Calculated properties

| crystal | symmetry | system | method | remark | result | experimental value |
|---|---|---|---|---|---|---|
| LiMgLa2Rh2Si4 | C222 | - | HSE06 | - | density of states within about 0.4 eV of the Fermi energy 0.479 states/eV per atom; arithmetic mean of the Voigt and Reuss shear moduli 54.91 GPa; modulus of elasticity (Hill average) 140.8 GPa; highest Gamma-point phonon wavenumber of the calculated cell 466.9 1/cm; ν (Hill average) 0.282; longitudinal sound speed in the polycrystalline material 5.623 km/s | - |
| Ag2HPS4 | #1 | point defect As_P, 1 of 4 replaced | PBEsol | - | energy of substitution 0.95 eV | - |
| Ti5Nb3C4 | #8 | point defect B_i×, pure-element reservoirs, 24-atom supercell | LDA | doubtful: it includes the strain energy of another functional's geometry | energy of formation -1.44 eV | - |
| Pb3Hf2SnO9 | P3m1 | S substituting for O (site 2 of 3), 1 in 18 | r²SCAN | doubtful | energy of substitution 3.13 eV | - |
| Ag3PSe4(100) | #31 | 3.9 Å thick | HSE12 | - | EA 3.62 eV | - |
| CsAgBr2(001) | #129 | 10.1 Å thick | HSE06 | - | surface formation energy 0.07 J/m² | - |
| ordered SnCd3Te0.5S0.5Se3 | #38 | - | HSE06 | - | computed bandgap 0.00 eV | - |
| PbTe | #194 | - | SevenNet-l3i5 (machine-learned potential) | - | arithmetic mean of the Voigt and Reuss shear moduli 18.86 GPa; modulus of elasticity (Hill average) 48.51 GPa; elastic stiffness coefficient c11 54.75 GPa; elastic stiffness coefficient c12 29.69 GPa; elastic stiffness coefficient c13 29.10 GPa; elastic stiffness coefficient c33 54.29 GPa | PbTe (Fm-3m): Young's modulus 54.1 GPa (300 K, from measured sound speeds, ultrasonic pulse-echo); PbTe (cubic, Fm-3m): shear modulus 22 GPa (polycrystal, 293 K) |
| PbCd2STe2(11-20) | #156 | 7.0 Å thick | PBEsol | - | ionization potential 5.09 eV | - |
| PtAu8Ag6 | R-3 | - | PET-OMAD-S (machine-learned potential) | - | K0 144 GPa | - |
| SrCaInN | Cmcm | Pb substituting for Ca, 1 in 8 | SevenNet-l3i5 (machine-learned potential) | - | energy of substitution 1.81 eV | - |
| Mg3Zn2In(110) | #123 | 4.6 Å thick | LDA (VWN) | doubtful | density of states within about 0.2 eV of the Fermi energy 0.570 states/eV per atom | - |
| V3W5(110) | #123 | 10.9 Å thick | PBEsol | - | surface formation energy 3.37 J/m² | - |
| Ti4CoZn3(110) | #123 | 10.7 Å thick | HSEsol | - | computed bandgap 0.00 eV | - |
| SrAu2AgGe | Imm2 | (010) surface, 9.0 Å film | AM05 | - | density of states within about 0.2 eV of the Fermi energy 0.409 states/eV per atom | - |
| VTa4NbC6 | #156 | point defect Vac_Nb×, 48-atom supercell | PBEsol | - | density of states within about 0.4 eV of the Fermi energy 0.325 states/eV per atom | - |